An O atom (bonded to 4 In at 2.10 to 2.36 Å) in a-InGaZnO4 at a low density of 5.24 g/cm³ (defect-free, melt-quenched sample 2) was studied in LAK on r2SCAN geometries (remark: such values missed their lab check; a learned potential made the glass), where its ¹⁷O QCC (C_Q) equals 3.00 MHz.